Task: estimate the DFT-PBEsol result for a (001)-oriented surface of AlIn2Sr2 (space group No. 12) (10.5 Å thick film).
Answer: work function 3.00 eV

Task: estimate the DFT (LDA) result for MoKCs2Cl6 (space group No. 225) (remark: doubtful: it includes the strain energy of another functional's geometry).
Answer: E_f -1.71 eV per atom

Q: What does r²SCAN+D4 give for Te at the I position (site 3 of 4) in HgI2Cl (space group No. 1) (1-in-16 replacement)?
A: The total magnetization of the cell is 1 μ_B and the maximum atom-resolved spin moment is 0.409 μ_B.

Task: estimate the EAM (force field) result for Ti2Ta2Pt4Al3Cu5 (space group Fmm2) (remark: doubtful: it relaxed to a cell whose proportions differ from the given one's by over 8%).
Answer: maximum phonon frequency at Γ (simulation cell) 336.7 1/cm

Task: estimate the DFT-r2SCAN result for Pt2GeSi (space group No. 26).
Answer: unit-cell parameter a 3.649 Å, b 12.11 Å, length of lattice vector c 5.708 Å, crystallographic density D_x 12.93 g/cm3, avg. NN distance r_NN 2.443 Å and minimum interatomic distance 2.407 Å

Q: What does DFT (LDA) give for a neutral Te vacancy (site 1 of 5) in Bi3SbSTe5 (space group Cm) (30-atom cell)?
A: The calculated widest band gap in the vicinity of the Fermi level is 0.268 eV and the calculated occupied-unoccupied gap is 0.268 eV.

Q: What does DFT-PBEsol give for Nb3W6TaMo2 (space group Immm)?
A: The longitudinal wave velocity of the polycrystalline aggregate is 5.354 km/s, the S-wave velocity of the polycrystalline material is 2.820 km/s and the Debye temperature Θ_D from the average sound velocity is 371.5 K.

Task: estimate the PET-OMat-S (machine-learned potential) result for a neutral Ba vacancy (next to 3 S and 3 Se) in Ba4SSe3 (space group No. 166) (32-atom simulation cell, with respect to the elemental phases).
Answer: defect formation energy 6.26 eV